{"compound": "amorphous Ga-Zn oxide (Ga:Zn = 1:5)", "system": "Zn atom (bonded to 4 O; to 3 O without the defect; 3.46 Å from the defect) at an O vacancy holding one H (charge +1; as H on metal; the missing O was bonded to 2 Ga and 1 Zn; nearest metals Ga at 1.9 Å, Ga at 2.0 Å, Zn at 2.6 Å, Zn at 3.0 Å and Zn at 3.4 Å)", "method": "LAK on r²SCAN geometries", "remark": "such values missed their lab check; a learned potential made the glass; the sign means little, as η is near 1", "C_Q(⁶⁷Zn) [MHz]": 36.8}
{"compound": "amorphous oxide of In and Zn in the atomic ratio 1:2", "system": "Zn atom (neighbours O at 1.94, 1.96 and 2.01 Å; H at 1.66 Å; nearest metal Zn at 2.58 Å; 1.66 Å from the defect) at interstitial H (charge -1; as H on metal; nearest metals Zn at 1.7 Å, Zn at 1.7 Å, Zn at 2.6 Å, Zn at 2.7 Å and Zn at 2.9 Å)", "method": "DFT-r2SCAN", "remark": "such values missed their lab check; a learned potential made the glass; usually not the lowest form at this charge; includes a lasting rearrangement of the glass", "C_Q(⁶⁷Zn) [MHz]": 18.7, "EFG asymmetry parameter η": 0.64}
{"compound": "amorphous oxide of Ga and Zn in the atomic ratio 1:1", "system": "Zn atom (bonded to 4 O at 1.95 to 2.05 Å) (the higher in coupling of 2 such), defect-free, quenched sample 5", "method": "LAK on r²SCAN geometries", "remark": "such values missed their lab check; a learned potential made the glass", "C_Q(⁶⁷Zn) [MHz]": 14.9}
{"compound": "amorphous oxide of Ga and Zn in the atomic ratio 1:2", "system": "Zn atom (bonded to 4 O; 2.42 Å from the defect) at interstitial H (charge -1; as a hydroxyl; nearest metals Zn at 2.4 Å, Zn at 2.4 Å, Zn at 2.7 Å, Zn at 2.9 Å and Ga at 3.3 Å)", "method": "LAK on r²SCAN geometries", "remark": "such values missed their lab check; a learned potential made the glass; metals trap two of the electrons, and in HSE06 such forms are almost never as stable as charge +1; includes a lasting rearrangement of the glass", "C_Q(⁶⁷Zn) [MHz]": 17.2}
{"compound": "amorphous In-Ga-Zn-O (In:Ga:Zn = 1:1:2)", "system": "Zn atom (bonded to 4 O and 1 H; to 4 O without the defect; 1.97 Å from the defect) at an O vacancy holding two H (charge 0; as two H on metals; the missing O was bonded to 1 In, 1 Ga and 2 Zn; nearest metals In at 2.1 Å, Zn at 2.1 Å, Zn at 2.1 Å, Ga at 2.5 Å and Zn at 3.4 Å)", "method": "HSE06 on r²SCAN geometries", "remark": "such values missed their lab check; a learned potential made the glass", "C_Q(⁶⁷Zn) [MHz]": -7.3}